DFT (r2SCAN) gives neutral v_O (next to 1 Sn and 3 Zn) in a sheet of Sn2ZnO3 (tin zinc oxide) (36-atom cell) (remark: doubtful: it relaxed to a cell whose proportions differ from the given one's by over 8%) a valence band maximum below the vacuum level of 5.01 eV. DFT-PBEsol predicts that the (001) surface of C11b NbSi2 (I4/mmm) (12.3 Å film) has an average nearest-neighbor distance of 2.567 Å, a film thickness (nucleus to nucleus) of 10.36 Å and a shortest nearest-neighbor distance of 2.513 Å. hybrid DFT (HSE06) gives Ti4PdPt3Ge4 (titanium palladium platinum germanide) (P-43m) a calculated largest energy gap near the Fermi level of 1.367 eV and a calculated energy gap between occupied and unoccupied states of 1.367 eV. Experiment gives CuI (F-43m) an ionisation energy of 6 eV (photoemission threshold). DFT-PBEsol predicts that the gamma-CuI(110) surface (6.3 Å film) has a valence band maximum below the vacuum level of 4.83 eV. In the lab, the (111) surface of Au (Fm-3m) shows a work function of 5.3 eV (single crystal, (111) face). r2SCAN+D3(BJ) predicts that the Au(111) surface (16.5 Å film) has a work function φ of 5.09 eV. rev-vdW-DF2 predicts that CdSnIBr3 (Cm) has a ΔHf of -0.99 eV atom⁻¹. r2SCANh gives Ti2Pt2SiGe (P-4m2) (remark: doubtful: it includes the strain energy of another functional's geometry) an alloy formation enthalpy from the F-43m parent compounds TiPtGe and TiPtSi of -0.949 meV atom⁻¹. DFT-PBE gives Ge3Si (Cm) a unit-cell edge length a of 14.91 Å, a cell parameter along the b axis of 4.007 Å and a unit-cell parameter c of 6.946 Å. PET-OMAD-S (machine-learned potential) gives Hf3Zr3SiC2N3 (Cm) a V/N of 13.1 Å3/atom. rev-vdW-DF2 predicts that a free-standing 2D crystal of Sn2SSe (Amm2) (2 layers) (remark: doubtful) has a directional harmonic mean hole mass ⟨1/mh*⟩⁻¹ of 0.140 m₀. Measurements on ZnMn2O4 (I41/amd) find a = 8.092 Å (tetragonally distorted spinel, 298 K, face-centred pseudo-cubic cell). DFT-PBEsol predicts that spinel ZnMn2O4 (remark: not the ground state) has a unit-cell edge length a of 5.688 Å and a unit-cell parameter c of 9.289 Å. rVV10 predicts that Sb_S in PdSeS (P2_1/c) (1 in 8) has a substitution energy of 0.04 eV.